Q: What does r2SCAN+rVV10 give for the reaction butanal → C4H7O* + H* (as an enolate) on hydroxylated monoclinic ZrO2(-111), with 4.5 bridging OH per nm² (1.33 nm² cell)?
A: The length of the new H-O bond in the product is 1.00 angstrom and the length of the new O-Zr bond in the product is 2.06 angstrom.